First-principles data

hydroxylated monoclinic ZrO2(-111), with 4.5 bridging OH per nm², reaction Ru(tmm)(CO)3 → Ru(tmm)(CO)2* + CO (Ru(tmm)(CO)3 = tricarbonyl(trimethylenemethane)ruthenium), 1.33 nm² cell by ωB97M-V//r²SCAN+rVV10 (remark: not checked against measurements) => ΔE_rxn (separated reactants → adsorbed products) 0.19 eV, reaction energy from the separated reactants to the separated products 0.23 eV, byproduct desorption energy, E_des 0.05 eV
non-crystalline HfAl2O5, reaction Al-O + NH3 → Al-NH2 + H-O of one molecule with one Al-O bond, at one 1.85 Å bond picked as typical, with the attacked Al bonded to 5 O, and the leaving O to 3 Al at angles of 100° and 131° to the bond by r²SCAN on r²SCAN+rVV10 geometries (remark: the same calculation in r2SCAN+rVV10 missed its lab check on reaction energies; a learned potential made the glass; other bonds change too; the search is unsure in glasses with a metal) => overall reaction energy from the free gas molecule and guest-free glass to the product (negative if downhill) 1.98 eV